r2SCAN+U run on Ni2BiYO6 (#146) finished: E_form = -1.85 eV atom⁻¹
r2SCAN run on Cu2Ca2O5 (#33) finished: E_form = -1.87 eV atom⁻¹
r2SCAN+rVV10 run on V3S2 (I4/mmm) finished: E_form = -0.86 eV atom⁻¹
r2SCAN run on β2-ThNa2F6 finished: E_form = -3.84 eV atom⁻¹